First-principles data

1. MnFeAs(10-10) (P-62m), 5.4 Å thick film: HISS density of states within about 0.2 eV of the Fermi energy 0.218 states/eV per atom, spin polarization P close to the Fermi level 43.55 %, largest single-site spin moment (m_max) 4.143 μ_B
2. Hf3V2S10 (C2/m), isolated sheet, 2 ML: rVV10 density of states within about 0.2 eV of the Fermi energy 0.370 states/eV per atom, spin polarization P close to the Fermi level 91.90 %, largest single-site spin moment (m_max) 0.972 μ_B
3. TiV3(001) (Cmcm), 6.3 Å thick film: GGA-PBEsol density of states within about 0.2 eV of the Fermi energy 1.504 states/eV per atom
4. BaSbAs(11-20) (P3m1), 9.6 Å thick film: r2SCAN meta-GGA density of states within about 0.2 eV of the Fermi energy 0.453 states/eV per atom